Calculated properties

Ge dangling bond (backed by two Si and one Ge) with B in place of the Ge near the interface of SiO2 on relaxed Si0.5Ge0.5(001), at a depth of 0.9 Å in the Si$_{0.5}$Ge$_{0.5}$ from interface 1
functional: HISS
remark: one site in one model; not checked against measurements
passivation reaction energy (negative if exothermic) exchanging atoms with α-rhombohedral B and Ge (Fermi level at mid-gap of Si0.5Ge0.5): 0.84 eV